Computed values

Formula	Case	Functional	Remark	Energy of the crystal that it was cut from relative to the bulk monoclinic (P21/c) phase [meV per cation]
free-standing HfO2 slab (parent phase: polar orthorhombic Pca21, orientation: (111), cation layers: 5)	polar axis [001], NH occupying surface O sites at a coverage of 4 per 45 Å² on each face	r2SCAN on r2SCAN+rVV10 geometries	not checked against measurements	61.7
free-standing (112) slab of tetragonal (P42/nmc) Hf0.5Zr0.5O2 with 8 cation layers	alternating Hf/Zr planes, NH replacing O at a coverage of 1 per 37 Å² per side, indexed to a 3.6 × 3.6 × 5.2 Å cell	HSE06 on r2SCAN+rVV10 geometries	not checked against measurements	124.8
isolated slab with 8 metal-atom layers built from bulk Fm-3m ZrO2 in the (110) orientation	clean slab	HSE06 on r2SCAN+rVV10 geometries	not checked against measurements	169.9